Calculated properties

Q: What does r2SCAN meta-GGA give for TiGaSbO6 [P42nm]?
A: The highest polar LO phonon frequency is 794 cm^-1.

Task: estimate the r2SCAN+U and HSE06 result for CrAlMgO4 [Imma].
Answer: highest polar LO phonon frequency 800 cm^-1

Task: estimate the r2SCAN and r2SCAN+rVV10 result for fibrous red P [P-1].
Answer: highest polar LO phonon frequency 476 cm^-1

Task: estimate the r2SCAN and HSE06 result for strontium copper tetrasilicate [P4/ncc].
Answer: highest polar LO phonon frequency 1294 cm^-1

Q: What does r2SCAN+U and HSE06 give for ZnMnWO6 [P42nm]?
A: The highest polar LO phonon frequency is 870 cm^-1.

Q: What does r2SCAN meta-GGA give for LaSF [P4/nmm]?
A: The highest polar LO phonon frequency is 395 cm^-1.

Task: estimate the r2SCAN meta-GGA result for K2TiO3 [Cmcm].
Answer: highest polar LO phonon frequency 858 cm^-1

Q: What does r2SCAN meta-GGA give for Al2BaGe2O8 feldspar?
A: The highest polar LO phonon frequency is 1004 cm^-1.

Task: estimate the r2SCAN+U and PBEsol+U result for CoSb2O4 [P42/m].
Answer: highest polar LO phonon frequency 709 cm^-1

Task: estimate the r2SCAN meta-GGA result for BeHgS2 [I-42d].
Answer: highest polar LO phonon frequency 567 cm^-1

Task: estimate the r2SCAN meta-GGA result for ZrBiO4 [P-1].
Answer: highest polar LO phonon frequency 734 cm^-1

Q: What does r2SCAN meta-GGA give for KSb4F13 [I-4]?
A: The highest polar LO phonon frequency is 583 cm^-1.